{"formula": "TiOSe", "sg": "Pmmn", "xc": "DD-r²SCANH with spin-orbit coupling", "computed band-gap energy [eV]": 1.46}
{"formula": "InCsP2", "sg": "C222_1", "xc": "HSE06", "computed band-gap energy [eV]": 2.14}
{"formula": "NaLiCl2", "sg": "P41212", "xc": "r2SCAN", "computed band-gap energy [eV]": 6.39}
{"formula": "CoCrB2", "sg": "Pmc2_1", "xc": "PBE", "computed band-gap energy [eV]": 0.00}